Calculated properties

Crystal & Symmetry & Theory & Computed band gap [eV] & measured \\
\hline
TiO$_2$ & P$\bar{3}$m1 & r2SCAN+U & 3.1 & TiO2 (phase not stated): band gap = 3.2 eV (pure) \\
Bi2O3 & P31c & GGA-PBEsol & 1.5 & Bi2O3 (tetragonal): band gap = 2.78 eV \\
YZrIrO$_6$ & P2$_1$/c & HSE06 & 1.4 & - \\
SrMgFe$_2$ & P4/nmm & r²SCAN & 0.0 & - \\
Zr$_2$TiO$_6$ & P2$_1$/c & r²SCAN & 3.8 & - \\
Zn$_3$GeO$_5$ & C2/m & r²SCAN & 1.3 & - \\
Cs$_4$SnGe$_8$ & I4mm & HSE06 & 2.2 & - \\
Rb8Sr6Lu6SnTe7O42 & R-3 & HSE06 & 3.7 & - \\
SrY$_2$BiSe$_6$ & P2$_1$/c & r²SCAN & 1.4 & - \\
InSnSiN$_3$ & Pnma & r2SCAN+rVV10 & 1.5 & - \\
Zn2TiMoN4 & P3m1 & r²SCAN & 0.0 & - \\
Ba4MnTi3(BO3)8 & R-3c & HSE06 & 3.4 & - \\
AuRhS$_2$ & R$\bar{3}$m & HSE06 & 1.6 & - \\
PdSb$_2$O$_6$ & P$\bar{3}$1m & HSE06 & 3.1 & - \\
CuBe$_4$O$_5$ & Imma & HSE06 & 3.5 & - \\
Co$_2$Be$_2$Al & P4/mmm & r²SCAN & 0.0 & - \\
MgAl2Te4 & I-4 & evGW0 & 3.7 & - \\
YAu3P2 & C2/m & r2SCAN+rVV10 & 0.0 & - \\
Ca$_3$Y$_2$Sb$_4$ & Pnma & r²SCAN & 0.2 & - \\
LiZn$_2$ScS$_4$ & Pmn2$_1$ & HSE06 & 3.8 & - \\
ordered Sr$_2$MgW$_{0.2}$Mo$_{0.8}$O$_6$ & P$\bar{1}$ & HSE06 & 3.6 & - \\
CsHgF$_2$ & P4/mmm & GW (G0W0 from r2SCAN) & 4.5 & - \\
Li$_2$Cu$_4$AuAsCl & P4/nmm & HSE06 & 0.0 & - \\
Be$_3$Te$_8$SeO$_{16}$F$_{12}$ & P1 & G0W0 with spin-orbit coupling & 5.3 & - \\
Co$_4$Pd & R$\bar{3}$m & r2SCAN+rVV10 & 0.0 & - \\
B$_8$O$_3$S$_6$ & P321 & HSE06 & 3.9 & - \\
Fr$_4$MnCl$_6$ & P4/m & r2SCAN+U+rVV10 & 4.5 & - \\
RbAuBr$_3$ & C2/m & HSE06 & 0.8 & - \\
ZrSi$_2$O$_6$ & P$\bar{3}$1m & r²SCAN & 4.3 & - \\
TlCuFe2Se2S2 & #119 & HSE06 & 1.4 & - \\
Fr$_2$HgO$_2$ & I4/mmm & HSE06 & 3.1 & - \\
NbVO$_4$F$_2$ & P1 & r2SCAN+rVV10 & 2.2 & - \\